crystal	theory	shortest distance across the interface [Å]	interface dipole Δ [eV]
Ca₄Al₆O₁₃(100) (I4̄3m) covered by TiB(001) (Pnma)	r2SCAN+rVV10	1.88	2.40